| Formula | Space group | Method | Remark | Highest phonon wavenumber at q = 0 (without LO–TO splitting) [cm-1] |
|---|---|---|---|---|
| MnWP2 | P63/mmc | r2SCAN meta-GGA | doubtful; without LO-TO splitting | 394 |
| Hg2Zn3S4Se | I-4m2 | DFT (PBEsol) | without LO-TO splitting | 300 |